Computed values

HSE predicts that Sc2Zr3Zn2 intermetallic (#160) (remark: doubtful: the average over energy may be far from the value at the Fermi level itself, and can even change the other way) has a DOS within ~0.4 eV of EF of 0.460 states/eV per atom.
r2SCAN+SOC predicts that TaRh3 intermetallic (#166) has a DOS within ~0.4 eV of EF of 0.627 states/eV per atom.
HSE predicts that the neutral As vacancy (V_As) in As3Ir6SiSr (#187) (33 atoms per supercell) has a DOS within ~0.4 eV of EF of 0.304 states/eV per atom.
HSE predicts that neutral B at an interstitial site (B_i) in Ag4GaSn intermetallic (#12) (24 atoms per supercell) has a DOS within ~0.4 eV of EF of 0.257 states/eV per atom.
LDA gives SbTe5 (P2/m) a DOS within ~0.4 eV of EF of 0.454 states/eV per atom.
HSE predicts that CaPtAl intermetallic (#57) has a DOS within ~0.4 eV of EF of 0.376 states/eV per atom.
r²SCAN gives the neutral Ge vacancy (V_Ge) (site 1 of 6) in CGe6Si (#1) (32 atoms per supercell) a DOS within ~0.4 eV of EF of 0.190 states/eV per atom.
r²SCAN predicts that Pt3AgCu2Al2 intermetallic (#47) has a DOS within ~0.4 eV of EF of 0.240 states/eV per atom.
WC predicts that SrCa2Pd2 intermetallic (#127) has a DOS within ~0.4 eV of EF of 0.441 states/eV per atom.
SOGGA predicts that the strontium ruthenium platinum germanide Sr2RuPt3Ge4 (#115) has a DOS within ~0.4 eV of EF of 0.435 states/eV per atom.
r2SCAN-L gives A15 SbV3 (#223) a DOS within ~0.4 eV of EF of 0.807 states/eV per atom.
HSE predicts that a neutral Se-on-Co antisite in Co4PdSe8 (I-4m2) (26-atom cell) has a DOS within ~0.4 eV of EF of 0.351 states/eV per atom.
HSE gives LaPtNiAl intermetallic (#160) a DOS within ~0.4 eV of EF of 0.467 states/eV per atom.
HSE predicts that a neutral Nb vacancy in a sheet of NbMoSe4 (36-atom cell) has a DOS within ~0.4 eV of EF of 0.321 states/eV per atom.
r2SCAN+rVV10+SOC predicts that a neutral Ag-on-Si antisite defect (Ag_Si) in strontium silver silicide SrAgSi (#194) (24 atoms per supercell) has a DOS within ~0.4 eV of EF of 0.531 states/eV per atom.
r²SCAN predicts that La8Co3Pd intermetallic (#166) has a DOS within ~0.4 eV of EF of 0.909 states/eV per atom.
HSE predicts that BaZnIn3 intermetallic (#107) has a DOS within ~0.4 eV of EF of 0.311 states/eV per atom.
WC+SOC predicts that the vanadium hafnium tantalum carbide VHfTaC3 (#156) has a DOS within ~0.4 eV of EF of 0.379 states/eV per atom.
AM05 gives NaBa3Nb2O9 (P-3m1) a DOS within ~0.4 eV of EF of 0.685 states/eV per atom.
BEEF-vdW predicts that In substituting for Al (In_Al) in LaGaAl intermetallic (#194) (1-in-8 replacement) has a DOS within ~0.4 eV of EF of 0.647 states/eV per atom.
r²SCAN predicts that ordered NiSi0.875Ge0.125 (#146) has a DOS within ~0.4 eV of EF of 0.337 states/eV per atom and an enthalpy of mixing ΔH_mix from the P213 end members NiSi and NiGe of 9.318 meV per atom.
vdW-DF2 predicts that the neutral Ni vacancy (V_Ni) in HfNiAl5 intermetallic (#123) (28 atoms per supercell) has a DOS within ~0.4 eV of EF of 0.381 states/eV per atom.
vdW-DF2 predicts that Pt2Al3 (P-3m1) has a DOS within ~0.4 eV of EF of 0.184 states/eV per atom.
optPBE-vdW predicts that Ga substituting for Sn (Ga_Sn) (site 3 of 3) in AuCuSn2 intermetallic (#2) (1-in-12 replacement) has a DOS within ~0.4 eV of EF of 0.353 states/eV per atom.